{"compound": "CH₃C(CH₃)NCCH₃ adsorbate on NiAl(100), Al-terminated", "method": "rev-vdW-DF2", "remark": "this method missed its lab check", "ΔE_form with CH₄, NH₃ and H₂ gases as the energy reference [eV]": 3.34}